thortveitite-type Mn2As2O7, (1 1 0) face, thickness t = 15.7 Å by MACE-MPA-0 (machine-learned potential) (remark: not the ground state) => surface energy γ 0.42 J m⁻²